compound	symmetry	case	functional	computed bandgap energy [eV]
Al5CoPt4	P4/mmm, no. 123	constrained to the Rh4CoAl5 lattice	HSE06 hybrid DFT	0.00